First-principles data

Calculations on La7MnCl12 (space group R-3) with HSE06 yield a theoretical lowest direct bandgap of 0.53 eV.